Simulation summary

[r²SCAN] Ni5V4 (I4/mmm): density = 7.91 g/cm³, energy above competing phases = 85 meV/atom, cohesive energy = 4.79 eV/atom, states at Fermi level = 0.98 per eV per atom
[r²SCAN+U] Fe9Mn3O16 (P21/m): shear modulus = 65 GPa, Young's modulus = 172 GPa